Crystal  Symmetry  System  Functional  Result
CoNiTa4 intermetallic  P4/nmm  superlattice with 2/2 periodicity  PBEsol  volume 16.9 A^3/atom
Br3 Cl3 La1 Y1  P-6  superlattice with 1/1 periodicity  LDA  conduction-band effective mass 1.79 m0